According to r²SCAN+rVV10, the 8-formula-unit BaZrO₃ perovskite supercell with 1 Cd substituted for Ba (σ = 0, SG Pm) (remark: not checked against measurements) has an effective coordination number of Cd of 4.7, a largest displacement of Cd from its ideal site of 0.64 Å, a mean bond length of Zr of 2.103 Å, a shortest bond of Zr of 2.062 Å, an effective coordination number of Zr of 6 and a largest displacement of Zr from its ideal site of 0.07 Å.